DFT results

## Th2PdSi3 (Fmmm)
r2SCAN+rVV10 results
total magnetic moment per atom: 0.0 μB/atom

## Y7Mn8SbTe8O48 (P-1)
HSE06 results
remark: the magnetic order is undecided
total magnetic moment per atom: 0.0 μB/atom

## CaMg2Ga4 (I4/mmm)
r2SCAN results
total magnetic moment per atom: 0.0 μB/atom

## MgIr2O6 (P-31m)
r2SCAN results
remark: the magnetic order is undecided
total magnetic moment per atom: 0.0 μB/atom

## Ba17MnCr12S36 (P1)
HSE06 results
remark: the magnetic order is undecided
total magnetic moment per atom: 0.0 μB/atom

## Tl2ZrBr6 (R-3)
r2SCAN+rVV10 results
total magnetic moment per atom: 0.0 μB/atom

## RbNa2P (Pmmn)
r2SCAN+rVV10 results
total magnetic moment per atom: 0.0 μB/atom

## ZnIn2SnN4 (I-42m)
r2SCAN results
total magnetic moment per atom: 0.0 μB/atom

## TiGaAl2 (I4/mmm)
r2SCAN results
total magnetic moment per atom: 0.0 μB/atom

## Pb3SnTe4 (P4/mmm)
HSEsol results
total magnetic moment per atom: 0.0 μB/atom

## protoenstatite (MgSiO3)
r2SCAN results
total magnetic moment per atom: 0.0 μB/atom

## La9Al3N2 (P4/mmm)
r2SCAN results
total magnetic moment per atom: 0.0 μB/atom